DFT results

Compound  Case  Theory  Remark  Result
a Ge vacancy near the interface of SiO2 on Si0.75Ge0.25(110) strained to Si  6.8 Å into the Si0.75Ge0.25 from interface 1, at a site bonded to 1 Ge + 3 Si  HSE  one site in one model  net spin polarization N↑ − N↓ in charge state +1 1 μB; shortest Si-Ge distance across the vacancy in charge state +1 2.98 Å; largest Hirshfeld-projected spin on any one atom, an Si atom, charge state +1 0.44 μB
O vacancy near the interface of a ZrO<sub>2</sub> and SiO<sub>2</sub> bilayer on Si(001), ZrO<sub>2</sub> outermost  2.7 Å on the a-SiO<sub>2</sub> side of interface 3, the second one between SiO<sub>2</sub> and ZrO<sub>2</sub>, at a site bonded to 1 Si + 1 Zr  HSE  one site in one model  net spin polarization N↑ − N↓ in charge state +2 0.00 μB; shortest Si-Zr distance across the vacancy in charge state +2 3.98 Å
an N dangling bond (backed by three Ga) with O in place of the N near the interface of HfO2 on GaN(0001)  1.3 Å into the GaN from interface 2, the N face, (000-1), of GaN against HfO2  HSE  one site in one model  net spin polarization N↑ − N↓ in charge state 0 0.00 μB; length of the shortest bond formed by the O atom, with Ga, charge state 0 1.916 Å; IAO charge on the oxygen atom (q = 0) -0.75 e
O interstitial defect near the Al<sub>2</sub>SiO<sub>5</sub>–GaN(0001) interface  GaN(000-1) N-face/amorphous Al<sub>2</sub>SiO<sub>5</sub>, interface 2, 4.6 Å into the Al<sub>2</sub>SiO<sub>5</sub>, bonds to 2 Al + 1 O (q = 0), to 2 Al (q = -2)  HSE  one site in one model; the defect moves or rebonds away from this site; its depth differs with its charge  net spin polarization N↑ − N↓ in charge state -2 0.00 μB; length of the shortest bond formed by the O atom, with Al, charge state -2 1.733 Å; IAO charge on the oxygen atom (q = -2) -0.93 e
interstitial O near the Al<sub>2</sub>O<sub>3</sub>/Si(001) interface  interface 2, lower Si (001) face/Al<sub>2</sub>O<sub>3</sub>, 1.9 Å on the Si side, 2 Si coordination for charge 0, 2 Si coordination for charge -2  HSE  one site in one model; its rebonding leaves an atom further out short of a bond; its depth differs with its charge  net spin polarization N↑ − N↓ in charge state -2 0.00 μB; length of the shortest bond formed by the O atom, with Si, charge state -2 1.613 Å; IAO charge on the oxygen atom (q = -2) -0.94 e
H interstitial defect near the Al<sub>2</sub>O<sub>3</sub>–In<sub>0.5</sub>Ga<sub>0.5</sub>As(110) interface  0.3 Å into the amorphous Al2O3 from interface 2, the lower (110) face of In0.5Ga0.5As against Al2O3, bonded to 1 As at charge +1, bonded to 1 Al + 1 Ga at charge -1  HSE  one site in one model  net spin polarization N↑ − N↓ in charge state -1 0.00 μB; length of the shortest bond formed by the H atom, with Al, charge state -1 1.673 Å; IAO charge on the hydrogen atom (q = -1) -0.20 e
S on Sb's site in free-standing monolayer antimonene (buckled honeycomb)  -  HSE  such sites, shapes and spins missed their lab check  net spin polarization N_↑ − N_↓ in the +1 charge state 0.0 μB; d<sub>NN</sub>(S–Sb), q = +1 2.58 Å; Q<sub>B</sub>(S) at q = +1 -0.79 e; net spin polarization N_↑ − N_↓ in the 0 charge state 1 μB; d<sub>NN</sub>(S–Sb), q = 0 2.47 Å; Q<sub>B</sub>(S) at q = 0 -0.82 e
an O vacancy with added S near the interface of orthorhombic Hf0.5Zr0.5O2(100) on amorphous SiO2  0.7 Å into the orthorhombic Hf0.5Zr0.5O2 from interface 1  HSE  one site in one model  net spin polarization N↑ − N↓ in charge state +1 1 μB; length of the shortest bond formed by the S atom, with Zr, charge state +1 2.447 Å; IAO charge on the sulfur atom (q = +1) -0.18 e; largest Hirshfeld-projected spin on any one atom, an S atom, charge state +1 0.47 μB
Si on Ga's site with added H near the interface of Si3N4 on the polar faces of GaN  0.8 Å inside GaN from interface 1, Si<sub>3</sub>N<sub>4</sub>/GaN on the (0001) Ga face  HSE  one site in one model  net spin polarization N↑ − N↓ in charge state 0 0.00 μB
N on Si's site with added H near the interface of pseudomorphic Si0.75Ge0.25 on Si(001)  at a depth of 7.9 Å in the Si<sub>0.75</sub>Ge<sub>0.25</sub> from interface 1  HSE  one site in one model; the passivant doesn't stay bonded at the defect  net spin polarization N↑ − N↓ in charge state 0 0.00 μB
interstitial C near the interface of amorphous Al2O3 on amorphous InGaZn4O7  2.0 Å into the amorphous Al2O3 from interface 2, bonded to 1 Al + 2 O at charge +2, bonded to 2 Al + 1 O at charge 0  HSE  one site in one model  net spin polarization N↑ − N↓ in charge state +2 0.00 μB; length of the shortest bond formed by the C atom, with O, charge state +2 1.213 Å; IAO charge on the carbon atom (q = +2) 0.33 e
arsenic vacancy (V_As) close to the interface of indium-terminated InAs(001) with HfO<sub>2</sub>  5.0 Å deep in InAs, measured from interface 1 (upper cation-terminated (001) face of InAs against HfO<sub>2</sub>), 4 In neighbours  HSE  one site in one model  net spin polarization N↑ − N↓ in charge state +1 0.00 μB; minimum indium–indium separation across the vacancy in the +1 charge state 3.13 Å